Co substituting for Zn in MgZnSn (space group Cmc21) (1 in 8) was studied in GAM, where its electronic DOS in a window of about ±0.4 eV centered on the Fermi energy equals 0.377 states/eV per atom.
NiIn2 (space group Fm-3m, cubic) was studied in DFT (LDA) (remark: doubtful), where its electronic DOS in a window of about ±0.4 eV centered on the Fermi energy equals 0.414 states/eV per atom.
Zr at the Ca position in infinite-layer CaCuO2 (substitution level 1/8) was studied in DFT (PBEsol), where its electronic DOS in a window of about ±0.4 eV centered on the Fermi energy equals 0.162 states/eV per atom.
Within r²SCAN+SOC, Ni at the Ti position in Ti4Co7Ge6 (space group Im-3m, cubic) (12.5% Ni substitution) is found to have an electronic DOS in a window of about ±0.4 eV centered on the Fermi energy of 0.576 states/eV per atom.
Bi at the Ge position (site 1 of 4) in Ge4C (space group P-1, triclinic) (substitution level 1/24) was studied in hybrid DFT (HSE06), where its electronic DOS in a window of about ±0.4 eV centered on the Fermi energy equals 0.092 states/eV per atom.
As substituting for Se (site 2 of 2) in TaW4S8Se2 (space group P1) (1 in 4) was studied in DFT (LDA) (remark: doubtful: the average over energy may be far from the value at the Fermi level itself, and can even change the other way), where its electronic DOS in a window of about ±0.4 eV centered on the Fermi energy equals 0.323 states/eV per atom.
An ultrathin sheet of NbMoS2Se2 was studied in HSEsol, where its electronic DOS in a window of about ±0.4 eV centered on the Fermi energy equals 0.352 states/eV per atom.
Within DFT (r2SCAN), Mg7InCu2Ga2 (space group P1, triclinic) (middle pair) is found to have an electronic DOS in a window of about ±0.4 eV centered on the Fermi energy of 0.337 states/eV per atom.
N at the Te position in Cu2AlTeSe2 (space group Cm, monoclinic) (substitution level 1/6) was studied in DFT (r2SCAN), where its electronic DOS in a window of about ±0.4 eV centered on the Fermi energy equals 0.571 states/eV per atom.
Within DFT (PBEsol), W substituting for Ti (site 3 of 4) in Ti5Nb3CN7 (space group Cm) (1 in 10) is found to have an electronic DOS in a window of about ±0.4 eV centered on the Fermi energy of 0.398 states/eV per atom.
Gd at the Nb position in A15 niobium-germanium (substitution level 1/24) was studied in DFT (PBEsol), where its electronic DOS in a window of about ±0.4 eV centered on the Fermi energy equals 1.065 states/eV per atom, its spin polarisation in the vicinity of the Fermi level equals 0.00 %, its M_tot per cell equals 7.585 μB and its max. atomic spin moment ms equals 6.885 μB.
Within DFT (r2SCAN), Mg3Au (space group P31m, trigonal) is found to have an electronic DOS in a window of about ±0.4 eV centered on the Fermi energy of 0.270 states/eV per atom.
Within OFR2, CoPt4Ni3Si4 (space group Pm, monoclinic) is found to have an electronic DOS in a window of about ±0.4 eV centered on the Fermi energy of 0.313 states/eV per atom.
Within DFT (PBEsol), Cu at the Ni position in Rh2PtNi (space group P4/mmm, tetragonal) (substitution level 1/8) is found to have an electronic DOS in a window of about ±0.4 eV centered on the Fermi energy of 1.432 states/eV per atom, a spin polarisation in the vicinity of the Fermi level of -18.35 %, a M_tot per cell of 12.61 μB and a max. atomic spin moment ms of 0.815 μB.
SnGe4Si (space group Pm) was studied in DFT (LDA), where its electronic DOS in a window of about ±0.4 eV centered on the Fermi energy equals 0.079 states/eV per atom.
Cd at the Ag position in PtPd9Ag2 (space group P4/mmm, tetragonal) (substitution level 1/4) was studied in vdW-DF3-opt2, where its electronic DOS in a window of about ±0.4 eV centered on the Fermi energy equals 1.308 states/eV per atom.